Crystal	Case	Functional	Remark	Result
amorphous In-Ga mixed oxide with a molar In-to-Ga ratio of 1:2	O atom (bonded to 1 In and 2 Ga; 3.06 Å from the defect) at an O vacancy holding two H (charge +2; as one H on metal and a hydroxyl; the missing O was bonded to 2 In and 1 Ga; nearest metals Ga at 1.9 Å, In at 2.7 Å, Ga at 3.0 Å, Ga at 3.2 Å and In at 3.4 Å)	HSE06 on r²SCAN geometries	such values missed their lab check; a learned potential made the glass	C_Q (e²qQ/h) of ¹⁷O 4.85 MHz
amorphous Ga-Zn mixed oxide with a molar Ga-to-Zn ratio of 1:1	O atom (bonded to 2 Ga and 1 Zn; 3.68 Å from the defect) at interstitial H (charge -1; as a hydroxyl; nearest metals Zn at 2.4 Å, Ga at 2.4 Å, Zn at 2.4 Å, Zn at 2.6 Å and Ga at 3.2 Å)	HSE06 on r²SCAN geometries	such values missed their lab check; a learned potential made the glass; metals trap two of the electrons; includes a lasting rearrangement of the glass	C_Q (e²qQ/h) of ¹⁷O 4.95 MHz
amorphous In-Zn mixed oxide with a molar In-to-Zn ratio of 5:1	O atom (bonded to 2 In and 2 Zn at 1.97 to 2.34 Å), defect-free, quenched sample 4	LAK on r²SCAN geometries	such values missed their lab check; a learned potential made the glass	C_Q (e²qQ/h) of ¹⁷O 2.15 MHz
amorphous In-Ga mixed oxide with a molar In-to-Ga ratio of 2:1	O atom (bonded to 4 In at 2.16 to 2.34 Å), defect-free, quenched sample 8	LAK on r²SCAN geometries	such values missed their lab check; a learned potential made the glass	C_Q (e²qQ/h) of ¹⁷O 1.34 MHz
amorphous Ga-Zn mixed oxide with a molar Ga-to-Zn ratio of 2:1	O atom (bonded to 1 Ga and 2 Zn; 2.96 Å from the defect) at interstitial H (charge -1; as a hydroxyl; nearest metals Ga at 2.4 Å, Zn at 2.5 Å, Zn at 2.6 Å, Zn at 2.6 Å and Ga at 2.7 Å)	HSE06 on r²SCAN geometries	such values missed their lab check; a learned potential made the glass; metals trap two of the electrons; includes a lasting rearrangement of the glass	C_Q (e²qQ/h) of ¹⁷O 4.95 MHz
a-InGaZnO (In:Ga:Zn = 4:1:1)	O atom (bonded to 3 In and 1 Zn; to 3 In without the defect; 2.82 Å from the defect) at interstitial H (charge -1; as H on metal; nearest metals Zn at 1.7 Å, In at 1.8 Å, Ga at 2.8 Å, In at 3.3 Å and In at 3.4 Å)	r²SCAN	such values missed their lab check; a learned potential made the glass; usually not the lowest form at this charge	C_Q (e²qQ/h) of ¹⁷O 2.90 MHz; quadrupole asymmetry parameter η 0.37
amorphous In-Ga-Zn oxide (In:Ga:Zn = 3:2:1)	O atom (bonded to 1 In and 2 Ga; 3.82 Å from the defect) at an O vacancy holding one H (charge +1; as H on metal; the missing O was bonded to 1 In, 1 Ga and 1 Zn; nearest metals Ga at 1.7 Å, In at 2.0 Å, Zn at 3.2 Å, Ga at 3.2 Å and In at 3.7 Å)	r²SCAN	such values missed their lab check; a learned potential made the glass; includes a lasting rearrangement of the glass	C_Q (e²qQ/h) of ¹⁷O 5.62 MHz; quadrupole asymmetry parameter η 0.15
amorphous Ga-Zn mixed oxide with a molar Ga-to-Zn ratio of 1:5	O atom (bonded to 3 Zn; 2.86 Å from the defect) at interstitial H (charge +1; as a hydroxyl; nearest metals Ga at 2.5 Å, Zn at 2.6 Å, Zn at 2.9 Å, Zn at 2.9 Å and Zn at 3.0 Å)	LAK on r²SCAN geometries	such values missed their lab check; a learned potential made the glass	C_Q (e²qQ/h) of ¹⁷O 3.59 MHz
amorphous Ga2O3	O atom (bonded to 2 Ga; to 3 Ga without the defect; 1.44 Å from the defect) at an O vacancy holding two H (charge +2; as one H on metal and a hydroxyl; the missing O was bonded to 3 Ga; nearest metals Ga at 1.8 Å, Ga at 1.8 Å, Ga at 2.3 Å, Ga at 2.9 Å and Ga at 3.3 Å)	LAK on r²SCAN geometries	such values missed their lab check; a learned potential made the glass	C_Q (e²qQ/h) of ¹⁷O -5.10 MHz
a-InGaZnO (In:Ga:Zn = 2:3:1)	O atom (bonded to 1 In, 2 Ga and 1 Zn; 2.71 Å from the defect) at an O vacancy holding one H (charge -1; as H on metal; the missing O was bonded to 1 In and 2 Ga; nearest metals Ga at 1.7 Å, In at 1.8 Å, Ga at 2.1 Å, Ga at 3.0 Å and Ga at 3.5 Å)	HSE06 on r²SCAN geometries	such values missed their lab check; a learned potential made the glass; the structure isn't a minimum in HSE06; metals trap two of the electrons, and in HSE06 such forms are almost never as stable as charge +1; includes a lasting rearrangement of the glass	C_Q (e²qQ/h) of ¹⁷O 3.06 MHz
amorphous In-Ga mixed oxide with a molar In-to-Ga ratio of 1:5	O atom (bonded to 4 Ga at 1.92 to 2.10 Å), defect-free, quenched sample 7	LAK on r²SCAN geometries	such values missed their lab check; a learned potential made the glass	C_Q (e²qQ/h) of ¹⁷O -2.75 MHz
amorphous In-Ga oxide (In:Ga = 1:1)	O atom (bonded to 1 In and 3 Ga; 2.39 Å from the defect) at an O vacancy with one H 3.0 Å away (charge +1; as H on metal; the missing O was bonded to 2 In and 2 Ga; the metals nearest to the vacant site are In at 2.2 Å, Ga at 2.4 Å, Ga at 2.4 Å, In at 2.8 Å and Ga at 3.4 Å)	LAK on r²SCAN geometries	such values missed their lab check; a learned potential made the glass; the sign means little, as η is near 1	C_Q (e²qQ/h) of ¹⁷O 4.40 MHz
amorphous In-Zn mixed oxide with a molar In-to-Zn ratio of 1:5	O atom (bonded to 2 In and 2 Zn; 2.85 Å from the defect) at an O vacancy holding one H (charge +1; as H on metal; the missing O was bonded to 4 Zn; nearest metals Zn at 1.9 Å, Zn at 2.0 Å, Zn at 2.0 Å, Zn at 2.6 Å and In at 3.0 Å)	HSE06 on r²SCAN geometries	such values missed their lab check; a learned potential made the glass	C_Q (e²qQ/h) of ¹⁷O 2.57 MHz
a-InGaZnO (In:Ga:Zn = 1:3:6)	O atom (bonded to 1 In, 1 Ga and 1 Zn at 1.79 to 2.10 Å), defect-free, quenched sample 7	LAK on r²SCAN geometries	such values missed their lab check; a learned potential made the glass	C_Q (e²qQ/h) of ¹⁷O 4.47 MHz
a-InGaZnO (In:Ga:Zn = 1:4:1)	O atom (bonded to 2 Ga and 1 Zn; 2.88 Å from the defect) at interstitial H (charge -1; as H on metal; nearest metals Ga at 1.6 Å, Zn at 2.4 Å, Ga at 2.8 Å, Zn at 2.9 Å and Ga at 3.0 Å)	LAK on r²SCAN geometries	such values missed their lab check; a learned potential made the glass; usually not the lowest form at this charge	C_Q (e²qQ/h) of ¹⁷O 4.81 MHz
amorphous In-Zn mixed oxide with a molar In-to-Zn ratio of 2:1	O atom (bonded to 2 In and 1 Zn; 2.90 Å from the defect) at interstitial H (charge -1; as H on metal; nearest metals In at 1.7 Å, Zn at 1.8 Å, In at 2.1 Å, In at 3.3 Å and In at 3.4 Å)	HSE06 on r²SCAN geometries	such values missed their lab check; a learned potential made the glass; usually not the lowest form at this charge	C_Q (e²qQ/h) of ¹⁷O 5.12 MHz
amorphous Ga-Zn mixed oxide with a molar Ga-to-Zn ratio of 1:2	O atom (bonded to 4 Zn at 1.93 to 2.07 Å), defect-free, quenched sample 4	r²SCAN with semicore states	such values missed their lab check; a learned potential made the glass	C_Q (e²qQ/h) of ¹⁷O -1.62 MHz
amorphous Ga-Zn oxide (Ga:Zn = 5:1)	O atom (bonded to 2 Ga and 1 Zn; 3.62 Å from the defect) at an O vacancy (charge 0; the missing O was bonded to 3 Ga; nearest metals Ga at 1.6 Å, Ga at 1.6 Å, Ga at 2.9 Å, Zn at 3.7 Å and Ga at 3.7 Å)	r²SCAN	such values missed their lab check; a learned potential made the glass	C_Q (e²qQ/h) of ¹⁷O 5.17 MHz; quadrupole asymmetry parameter η 0.65
amorphous In-Ga oxide (In:Ga = 3:1)	O atom (bonded to 3 In and 1 Ga; 2.52 Å from the defect) at an O vacancy holding one H (charge -1; as H on metal; the missing O was bonded to 3 In and 1 Ga; nearest metals Ga at 1.7 Å, In at 1.9 Å, In at 2.4 Å, In at 2.5 Å and In at 3.6 Å)	HSE06 on r²SCAN geometries	such values missed their lab check; a learned potential made the glass; it may ionize in a larger cell; metals trap two of the electrons, and in HSE06 such forms are almost never as stable as charge +1; the sign means little, as η is near 1	C_Q (e²qQ/h) of ¹⁷O 3.23 MHz
InGaZnO4 quenched into the amorphous state at 3 K ps⁻¹	O atom (neighbours Ga at 1.93 Å (which has 5 O), Ga at 1.99 Å (5 O), In at 2.26 Å (6 O), In at 2.27 Å (6 O); 1.67 Å from the defect) at an O vacancy (charge +2; the missing O was bonded to 3 Ga; nearest metals Ga at 1.6 Å, Ga at 2.1 Å, Ga at 2.7 Å, Ga at 2.7 Å and In at 3.2 Å)	HSE06 on r²SCAN geometries	such values missed their lab check; a learned potential made the glass; includes a lasting rearrangement of the glass	C_Q (e²qQ/h) of ¹⁷O 3.12 MHz; quadrupole asymmetry parameter η 0.57
a-InGaZnO (In:Ga:Zn = 1:2:1)	O atom (bonded to 1 In, 1 Ga and 2 Zn at 1.93 to 2.07 Å), defect-free, quenched sample 8	r²SCAN with semicore states	such values missed their lab check; a learned potential made the glass	C_Q (e²qQ/h) of ¹⁷O 2.81 MHz
amorphous In-Ga-Zn oxide (In:Ga:Zn = 5:1:6)	O atom (bonded to 3 In; to 4 In without the defect; 3.79 Å from the defect) at interstitial H (charge +1; as a hydroxyl; nearest metals In at 2.6 Å, In at 2.6 Å, Zn at 2.7 Å, Zn at 2.7 Å and In at 3.0 Å)	LAK on r²SCAN geometries	such values missed their lab check; a learned potential made the glass	C_Q (e²qQ/h) of ¹⁷O 3.89 MHz
a-InGaZnO (In:Ga:Zn = 2:1:3)	O atom (bonded to 2 In and 1 Ga; to 3 In and 1 Ga without the defect; 3.93 Å from the defect) at interstitial H (charge -1; as a hydroxyl; nearest metals Zn at 2.5 Å, In at 2.7 Å, Zn at 2.7 Å, Zn at 2.8 Å and In at 3.1 Å)	LAK on r²SCAN geometries	such values missed their lab check; a learned potential made the glass; metals trap two of the electrons, and in HSE06 such forms are almost never as stable as charge +1; includes a lasting rearrangement of the glass	C_Q (e²qQ/h) of ¹⁷O 4.22 MHz
amorphous In-Zn mixed oxide with a molar In-to-Zn ratio of 1:3	O atom (bonded to 1 In and 3 Zn; 3.44 Å from the defect) at an O vacancy (charge 0; the missing O was bonded to 1 In and 3 Zn; nearest metals Zn at 1.8 Å, Zn at 1.9 Å, In at 2.2 Å, Zn at 2.8 Å and Zn at 3.4 Å)	HSE06 on r²SCAN geometries	such values missed their lab check; a learned potential made the glass	C_Q (e²qQ/h) of ¹⁷O 0.86 MHz
amorphous In-Zn mixed oxide with a molar In-to-Zn ratio of 1:2	O atom (bonded to 4 Zn; 2.92 Å from the defect) at interstitial H (charge -1; as H on metal; nearest metals Zn at 1.6 Å, In at 2.2 Å, Zn at 2.4 Å, In at 3.1 Å and Zn at 3.1 Å)	LAK on r²SCAN geometries	such values missed their lab check; a learned potential made the glass; usually not the lowest form at this charge	C_Q (e²qQ/h) of ¹⁷O -1.52 MHz
amorphous In2O3	O atom (bonded to 4 In at 2.00 to 2.53 Å), defect-free, quenched sample 6	r²SCAN with semicore states	such values missed their lab check; a learned potential made the glass	C_Q (e²qQ/h) of ¹⁷O 3.73 MHz
a-InGaZnO (In:Ga:Zn = 10:1:1)	O atom (bonded to 3 In and 1 Ga; 2.51 Å from the defect) at interstitial H (charge -1; as H on metal; nearest metals In at 1.7 Å, In at 2.0 Å, In at 3.1 Å, In at 3.5 Å and Ga at 3.7 Å)	r²SCAN	such values missed their lab check; a learned potential made the glass; usually not the lowest form at this charge	C_Q (e²qQ/h) of ¹⁷O 2.37 MHz; quadrupole asymmetry parameter η 0.08
a-InGaZnO (In:Ga:Zn = 2:1:2)	O atom (of a hydroxyl; neighbours Ga at 1.92 Å (which has 4 O), In at 2.15 Å (6 O); H at 0.989 Å; 0.99 Å from the defect) at an O vacancy holding two H (charge +2; as one H on metal and a hydroxyl; the missing O was bonded to 1 In, 1 Ga and 1 Zn; nearest metals Ga at 1.7 Å, In at 2.3 Å, Zn at 2.4 Å, In at 3.3 Å and Zn at 3.4 Å)	HSE06 on r²SCAN geometries	such values missed their lab check; a learned potential made the glass; the sign means little, as η is near 1	C_Q (e²qQ/h) of ¹⁷O 5.11 MHz; quadrupole asymmetry parameter η 0.95